Calculated properties

Pd<sub>4</sub>Cd<sub>3</sub>Ag<sub>2</sub> intermetallic in Immm, No. 71
functional: r2SCAN meta-GGA
density of states within about 0.4 eV of the Fermi level: 0.313 states/eV per atom
energy of mixing from Pd4Ag5 and Pd4Cd5 in the I4/mmm structure: -45.01 meV/atom

SrPdSn<sub>3</sub> intermetallic in I4mm, No. 107, substitutional Ba on the Sr site, 1 of 5 replaced
functional: HSE06 hybrid DFT
density of states within about 0.4 eV of the Fermi level: 0.279 states/eV per atom

TiNbSi<sub>4</sub> (titanium niobium silicide) in C2/m, No. 12
functional: r2SCAN+rVV10
density of states within about 0.4 eV of the Fermi level: 0.386 states/eV per atom

NbW<sub>4</sub>Mo intermetallic in P3m1, No. 156, neutral missing W atom (next to 8 W), 36-site supercell
functional: SOGGA
density of states within about 0.4 eV of the Fermi level: 0.529 states/eV per atom

Co2ZrSi2 in I4/mmm
functional: DFT (PBEsol)
density of states within about 0.4 eV of the Fermi level: 0.565 states/eV per atom

ZrTaSi<sub>2</sub>C<sub>4</sub> in P1, No. 1
functional: DFT (PBEsol)
density of states within about 0.4 eV of the Fermi level: 0.253 states/eV per atom
energy of mixing from TaSiC2 and ZrSiC2 in the Cm structure: -9.998 meV/atom

ZrTiMoIr intermetallic in F-43m, No. 216, substitutional Mn on the Ti site, 1 of 8 replaced
functional: DFT (PBEsol)
density of states within about 0.4 eV of the Fermi level: 0.690 states/eV per atom
spin polarisation near the Fermi level: 6.91 %
net spin moment of the cell: 0.573 μB
largest spin moment on one atom: 2.029 μB

MgMnAu<sub>14</sub> intermetallic in P4/mmm, No. 123
functional: r2SCAN meta-GGA
density of states within about 0.4 eV of the Fermi level: 0.302 states/eV per atom
spin polarisation near the Fermi level: -8.09 %
largest spin moment on one atom: 4.483 μB

Mo<sub>4</sub>Cr<sub>9</sub> intermetallic in R-3m, No. 166
functional: r2SCAN+rVV10
density of states within about 0.4 eV of the Fermi level: 1.092 states/eV per atom

TiNi<sub>3</sub>Si<sub>4</sub> (titanium nickel silicide) in Pmc2<sub>1</sub>, No. 26
functional: DFT (PBEsol)
density of states within about 0.4 eV of the Fermi level: 0.443 states/eV per atom

Mg<sub>2</sub>Cu<sub>3</sub>Ge (magnesium copper germanide) in R-3m, No. 166, substitutional As on the Ge site, 1 of 4 replaced
functional: TM
density of states within about 0.4 eV of the Fermi level: 0.269 states/eV per atom

IrGa<sub>4</sub>Al intermetallic in I4/mcm, No. 140
functional: rev-vdW-DF2
density of states within about 0.4 eV of the Fermi level: 0.358 states/eV per atom